Crystal & Functional & Band offset VBM(Sc$_{2}$Se$_{3}$) − VBM(CuInS$_{2}$) [eV] & Band offset CBM(Sc$_{2}$Se$_{3}$) − CBM(CuInS$_{2}$) [eV] \\
\hline
film of Sc$_{2}$Se$_{3}$(001) (Fddd) on CuInS$_{2}$(110) (I-42d) & r²SCAN+rVV10 with HSE06 band edges & 0.0642 & 0.125 \\